## WMo$_{2}$S$_{3}$Se$_{3}$ (#8), freestanding sheet, 1-layer
PBE+D3(BJ) results
remark: doubtful
electron affinity: 3.70 eV